crystal  system  functional  remark  thermochemical threshold at 0 K [eV]
the gas-phase ion-pair formation e⁻ + CoFCl(tmeda) → CoCl(tmeda)⁺ + F⁻ + e⁻  tmeda: tetramethylethylenediamine  ωB97M-V//ωB97X-D3(BJ)  not checked against measurements  7.31
gas-phase dissociative ionization e⁻ + Ni(OH)(dmap) → Ni(dmap) + OH⁺ + 2 e⁻  dmap: 1-dimethylamino-2-propoxo  ωB97M-V//ωB97X-D3(BJ)  not checked against measurements  17.11
gas-phase dissociative ionization e⁻ + NbF4(NEtMe) → NbF4 + NEtMe⁺ (rearranged) + 2 e⁻  -  PBE0-D3(BJ)//ωB97X-D3(BJ)  not checked against measurements  8.25
gas-phase dissociative electron attachment e⁻ + Hf(NiPr2)(OMe)3 → Hf(NiPr2)(OMe)2⁻ + OCH3  -  ωB97M-V//ωB97X-D3(BJ)  not checked against measurements  4.90
the gas-phase ion-pair formation e⁻ + YCl2(OSiMe3) → YCl2⁺ + OSiMe3⁻ + e⁻  -  PBE0-D3(BJ)//ωB97X-D3(BJ)  not checked against measurements  9.47
gas-phase dissociative ionization e⁻ + IrCp(vtms) → IrCp + SiMe3(vinyl)⁺ + 2 e⁻  vtms: vinyltrimethylsilane  B2GP-PLYP-D3(BJ)//ωB97X-D3(BJ)  not checked against measurements  12.90
gas-phase dissociative ionization e⁻ + SbH2(OtBu) → SbH(OtBu) + H⁺ + 2 e⁻  -  B2GP-PLYP-D3(BJ)//ωB97X-D3(BJ)  not checked against measurements  16.19
gas-phase dissociative electron attachment e⁻ + S(OH)(OtBu) → S(OtBu) + OH⁻  -  PBE0-D3(BJ)//ωB97X-D3(BJ)  not checked against measurements  1.43
gas-phase dissociative electron attachment e⁻ + MnCp(CO)2(NH3) → Mn(CO)2(NH3) + Cp⁻  -  B2GP-PLYP-D3(BJ)//ωB97X-D3(BJ)  not checked against measurements; the double hybrid and the other functionals disagree  3.58
the gas-phase dissociative ionization e⁻ + InCl2(hfac) → InCl(hfac) + Cl⁺ + 2 e⁻  hfac: hexafluoroacetylacetonato  r2SCAN-D4//ωB97X-D3(BJ)  not checked against measurements  16.81
gas-phase ion-pair formation e⁻ + VHEt3 → VEt3⁺ (rearranged) + H⁻ + e⁻  -  PBE0-D3(BJ)//ωB97X-D3(BJ)  not checked against measurements  7.70
gas-phase dissociative electron attachment e⁻ + TiPh(OMe)3 → TiPh(OMe)2 + OCH3⁻  -  r2SCAN-D4//ωB97X-D3(BJ)  not checked against measurements  2.96
gas-phase ion-pair formation e⁻ + AlMe2(NC4H8) → AlMe2⁻ + NC4H8⁺ (rearranged) + e⁻  ligand: pyrrolidino  r2SCAN-D4//ωB97X-D3(BJ)  not checked against measurements  8.40
gas-phase ion-pair formation e⁻ + YH(OiPr)2 → YH(OiPr)⁺ + OiPr⁻ + e⁻  -  PBE0-D3(BJ)//ωB97X-D3(BJ)  not checked against measurements  8.78
the gas-phase ion-pair formation e⁻ + SnCl3(NMe2) → SnCl3⁻ + NMe2⁺ (rearranged) + e⁻  -  r2SCAN-D4//ωB97X-D3(BJ)  not checked against measurements  4.19
gas-phase dissociative ionization e⁻ + SiCpF3 → SiCpF2 + F⁺ + 2 e⁻  -  CCSD(T)//ωB97X-D3(BJ)  not checked against measurements  24.36
gas-phase dissociative ionization e⁻ + SePhCl → SeCl⁺ + Ph + 2 e⁻  -  B2GP-PLYP-D3(BJ)//ωB97X-D3(BJ)  not checked against measurements  12.43
gas-phase ion-pair formation e⁻ + ZrCl3(dmae) → ZrCl2(dmae)⁺ + Cl⁻ + e⁻  dmae: 2-dimethylaminoethoxo  ωB97M-V//ωB97X-D3(BJ)  not checked against measurements  7.06
EI channel yielding rearranged [N(Si(CH3)3)2]⁺ and neutral MoCl₅ from gas-phase MoCl₅(N(Si(CH3)3)2), with 2 electrons outgoing  hmds: bis(trimethylsilyl)amido  PBE0-D3(BJ)//ωB97X-D3(BJ)  not checked against measurements  7.01
gas-phase ion-pair formation e⁻ + NEtMe2 → NMe2⁺ (rearranged) + C2H5⁻ + e⁻  parent molecule: ethyldimethylamine  ωB97M-V//ωB97X-D3(BJ)  not checked against measurements  9.25
the gas-phase dissociative ionization e⁻ + Zr(NCO)(NMe2)3 → Zr(NMe2)3⁺ + NCO + 2 e⁻  -  ωB97M-V//ωB97X-D3(BJ)  not checked against measurements  10.63
the gas-phase ion-pair formation e⁻ + BCl2(OSiMe3) → BCl(OSiMe3)⁺ + Cl⁻ + e⁻  -  CCSD(T)//ωB97X-D3(BJ)  not checked against measurements  7.54
gas-phase dissociative ionization e⁻ + Mo(vtms)(CO)4 → Mo(CO)4 + SiMe3(vinyl)⁺ + 2 e⁻  vtms: vinyltrimethylsilane  r2SCAN-D4//ωB97X-D3(BJ)  not checked against measurements; a structure keeps a stray imaginary mode  10.33
the gas-phase dissociative ionization e⁻ + HfCl4(CO) → HfCl3(CO)⁺ + Cl + 2 e⁻  -  CCSD(T)//ωB97X-D3(BJ)  not checked against measurements  11.81